With LDA, we obtain for ordered Sn0.25Ge0.5625Si0.1875 (space group P3m1, trigonal) a volume of 24.0 Å³/atom.

With PBE, we obtain for K3Co2Cl7 (space group I4/mmm, tetragonal) a volume of 25.1 Å³/atom.

Calculations on ScSr2TaO6 (space group Pmm2) with PET-OMat-S (machine-learned potential) yield a volume of 13.7 Å³/atom.

Calculations on InGa3P4 (space group R3m) with PBE yield a volume of 22.2 Å³/atom.